Calculated properties

crystal & case & functional & remark & result \\
\hline
CH3CH2CH2CH adsorbed on the Si-terminated NbSi2(10-12) surface & - & optB88-vdW//rev-vdW-DF2 & the same calculation in rev-vdW-DF2 missed its lab check & formation energy (against CH4(g) and H2(g)) 2.16 eV \\
the aqueous oxidation of the In-P bond of In(OH)2(H2O)-PH2 (a cluster model of InP) by H2O2 with H3O⁺ & 3 further explicit waters, etchant at 1 mol/L, its parts already together, multistep oxidation & ωB97M-V/SMD//B3LYP-D4 & this method missed its lab check; no saddle was found, so a constrained structure stands in for it; includes the metal's uptake of water; the metal may hold too few waters & Gibbs energy of the second transition state relative to the separated reactants (In-O forms, 25 °C) -330.8 kJ/mol \\